alpha-quartz SiO₂, Se replacing O by HSE06 => distance from the Se atom to its nearest neighbour, Si (charge -2) 2.18 Å, displacement of the Se atom from the lattice site (charge -2) 0.76 Å